First-principles data

With r2SCAN, we obtain for a (110)-oriented surface of ScGa₂Al in P4/mmm an E_vac − EF of 4.10 eV. With r²SCAN+D4, we obtain for a (011̄2)-oriented surface of Bi₈Se in P3̄m1 a surface energy of 0.36 J/m^2. With r2SCAN, we obtain for a neutral O vacancy in Sr5La3Ru4Ta4O24 in P1 (O-rich) a formation energy of 4.94 eV. Calculations on Ba₂₃YBiTh₇S₅₆ in Amm2 with r²SCAN+rVV10 yield an atomic volume of 28.0 Å^3/atom.